{"compound": "ordered Cd0.5Zn0.5Se0.5Te0.5", "space_group": "I212121", "system": "Zn_Cd (q = 0) (site 2 of 2), 32 atoms/cell", "method": "DD-r2SCANH", "computed max. energy gap near EF [eV]": 1.802, "computed energy of the lowest unoccupied state relative to the highest occupied state [eV]": 1.802}